Simulation summary

r2SCAN+rVV10 predicts that ordered Mg0.5Zn0.5Te in R3m, #160 (300 K) has a phonon frequency below which 50% of the heat is carried of 36 cm-1 and a phonon frequency below which 90% of the heat is carried of 73 cm-1.

r2SCAN+rVV10 gives BiCuS2 in Pnma (at 300 K) a phonon frequency below which 50% of the heat is carried of 30 cm-1 and a phonon frequency below which 90% of the heat is carried of 58 cm-1.

DFT (r2SCAN) gives CuGeON in Pmc2_1, #26 (600 K) a phonon frequency below which 50% of the heat is carried of 68 cm-1 and a phonon frequency below which 90% of the heat is carried of 216 cm-1.

DFT (r2SCAN) gives Sr3AlN3 (strontium aluminum nitride) in P6_3/m, #176 (600 K) a phonon frequency below which 50% of the heat is carried of 49 cm-1 and a phonon frequency below which 90% of the heat is carried of 123 cm-1.

DFT (r2SCAN) gives BaBi2Ga2O7 (barium bismuth gallium oxide) in C2, #5 (300 K) a phonon frequency below which 50% of the heat is carried of 33 cm-1 and a phonon frequency below which 90% of the heat is carried of 125 cm-1.

DFT (r2SCAN) gives barium metatantalate in Pbam, #55 (300 K) a phonon frequency below which 50% of the heat is carried of 94 cm-1 and a phonon frequency below which 90% of the heat is carried of 348 cm-1.

DFT (r2SCAN) gives Cu2Cr3SnS8 (copper chromium tin sulfide) in R-3m, #166 (300 K) a phonon frequency below which 50% of the heat is carried of 40 cm-1 and a phonon frequency below which 90% of the heat is carried of 96 cm-1.

r2SCAN+U gives RbCrV2O7 (rubidium chromium vanadium oxide) in P2/c, #13 (300 K) a phonon frequency below which 50% of the heat is carried of 62 cm-1 and a phonon frequency below which 90% of the heat is carried of 304 cm-1.